DFT results

HCOOH* → HCOO* + H* on EtCp-precovered Rh(211) (1.7 EtCp/nm²), simulation cell of 1.78 nm² in the surface plane / rev-vdW-DF2 (remark: this method missed its lab check on clean surfaces' barriers; any barrier to entering the layer is left out) / E<sub>TS</sub> relative to the gas-phase reactant: -0.75 eV
zirconium boride (P6/mmm), interstitial Ge (Ge<sub>i</sub>) diffusion / RPBE on r2SCAN geometries (remark: not checked against measurements) / in-plane migration barrier, (001) plane: 4.64 eV / upper bound on the migration barrier for three-dimensional diffusion: 4.92 eV